| compound | symmetry | functional | remark | result |
|---|---|---|---|---|
| Ca2V2O7 | P-1, no. 2 | r2SCAN | - | C24 3.1 GPa; C25 -3.1 GPa; C26 -20.7 GPa; C34 -2.7 GPa; C35 2.9 GPa; C36 -16.5 GPa |
| Mg3Bi | Pm-3m, no. 221 | r2SCAN | - | C11 55.7 GPa; C12 36.6 GPa; C44 17.6 GPa |
| Sc6As3SeS2 | C2/m | r2SCAN | - | C46 -9.0 GPa |
| Mg3Pd2Zn4 | C2/m, no. 12 | r2SCAN | - | C11 130 GPa; C12 51.7 GPa; C13 52.8 GPa; C22 172 GPa; C23 63.3 GPa; C33 107 GPa |
| SrMnRuAs2 | I-4m2, no. 119 | r2SCAN | - | C11 136 GPa; C12 47.2 GPa; C13 56.0 GPa; C33 85.8 GPa; C44 31.0 GPa; C66 47.7 GPa |
| Co2ZnGa5 | P4_2/m, no. 84 | r2SCAN | - | C16 4.4 GPa |
| La4SiTe2Se | P2/m, no. 10 | r2SCAN+rVV10 | - | C44 52.7 GPa; C55 51.8 GPa; C66 36.9 GPa; C15 -22.5 GPa; C25 22.5 GPa; C35 0.2 GPa |
| Pt6AgAuB2 | P6/mmm, no. 191 | r2SCAN | elastically unstable | C11 289 GPa; C12 186 GPa; C13 122 GPa; C33 466 GPa; C44 -7.7 GPa |
| CsNi(SCN)3 | P2_1/c, no. 14 | r2SCAN | - | C44 6.1 GPa; C55 3.1 GPa; C66 7.8 GPa; C15 0.6 GPa; C25 0.3 GPa; C35 1.8 GPa |
| La3Re2O10 | C2/m, no. 12 | r2SCAN | - | C11 214 GPa; C12 92.5 GPa; C13 94.5 GPa; C22 270 GPa; C23 116 GPa; C33 147 GPa |
| Cr2F5 | C2/c | r2SCAN+U | - | C44 21.5 GPa; C55 47.5 GPa; C66 11.3 GPa; C15 0.7 GPa; C25 -19.0 GPa; C35 -6.1 GPa |
| Gd3ScO6 | Cmc2_1, no. 36 | r2SCAN | - | C11 228 GPa; C12 92.3 GPa; C13 83.2 GPa; C22 250 GPa; C23 68.7 GPa; C33 310 GPa |
| Nb2SiTe4 | P2/m, no. 10 | r2SCAN+rVV10 | - | C11 162 GPa; C12 28.4 GPa; C13 14.6 GPa; C22 152 GPa; C23 10.4 GPa; C33 35.0 GPa |
| TlIn(CO3)2 | C2/c, no. 15 | r2SCAN | - | C46 6.3 GPa |
| ZnZrO3 | R-3c, no. 167 | r2SCAN | - | C11 351 GPa; C12 184 GPa; C13 131 GPa; C33 227 GPa; C44 84.4 GPa; C14 -9.9 GPa |
| In3SeS3 | I-43m, no. 217 | r2SCAN | - | C11 91.8 GPa; C12 34.4 GPa; C44 27.7 GPa |
| KTh2(PO4)3 | C2/c, no. 15 | r2SCAN | - | C46 1.9 GPa |
| Ni3Rh2Pt4 | C2/m, no. 12 | r2SCAN | - | C11 340 GPa; C12 200 GPa; C13 179 GPa; C22 312 GPa; C23 194 GPa; C33 332 GPa |
| Ba5Ag4Zn | P4/mmm, no. 123 | r2SCAN | - | C11 41.0 GPa; C12 17.0 GPa; C13 17.2 GPa; C33 41.0 GPa; C44 12.2 GPa; C66 13.5 GPa |
| LiCaAl3N4 | I4_1/a, no. 88 | r2SCAN | - | C11 229 GPa; C12 115 GPa; C13 56.9 GPa; C33 277 GPa; C44 79.3 GPa; C66 117 GPa |
| C9H10Br2N2O3 | P-1 | r2SCAN+rVV10 | - | C44 3.6 GPa; C55 6.0 GPa; C66 6.4 GPa; C14 0.7 GPa; C15 -2.4 GPa; C16 1.1 GPa |
| Ti2WSi6 | C222 | r2SCAN | - | C44 131 GPa; C55 130 GPa; C66 164 GPa |
| SrSiO3 | P2_12_12_1, no. 19 | r2SCAN | - | C44 26.8 GPa; C55 38.8 GPa; C66 43.9 GPa |
| LaNi4Au | P-6m2, no. 187 | r2SCAN | - | C11 193 GPa; C12 111 GPa; C13 99.9 GPa; C33 256 GPa; C44 56.3 GPa |
| Rh2B | Pnnm, no. 58 | r2SCAN | - | C11 325 GPa; C12 206 GPa; C13 237 GPa; C22 387 GPa; C23 195 GPa; C33 303 GPa |
| Sc2RhIr | Fm-3m, no. 225 | r2SCAN | - | C11 251 GPa; C12 123 GPa; C44 72.4 GPa |
| CdBeTe2 | P-4m2 | r2SCAN+rVV10 | - | C11 83.9 GPa; C12 23.3 GPa; C13 40.8 GPa; C33 79.0 GPa; C44 27.8 GPa; C66 14.6 GPa |
| Sc8Ag2Sn | C2/m | r2SCAN | - | C44 40.2 GPa; C55 25.6 GPa; C66 43.4 GPa; C15 -11.2 GPa; C25 7.4 GPa; C35 4.5 GPa |
| Ti2ZnAl3 | Cmmm, no. 65 | r2SCAN | - | C44 108 GPa; C55 111 GPa; C66 85.2 GPa |
| MgVIr2 | P4/mmm, no. 123 | r2SCAN | - | C11 368 GPa; C12 98.4 GPa; C13 150 GPa; C33 216 GPa; C44 124 GPa; C66 96.6 GPa |
| SrNi2GeP | I4mm, no. 107 | r2SCAN | - | C11 190 GPa; C12 31.6 GPa; C13 45.8 GPa; C33 58.1 GPa; C44 58.1 GPa; C66 34.3 GPa |
| La3Au2Zn9 | Immm, no. 71 | r2SCAN | - | C11 132 GPa; C12 63.7 GPa; C13 46.0 GPa; C22 104 GPa; C23 64.1 GPa; C33 128 GPa |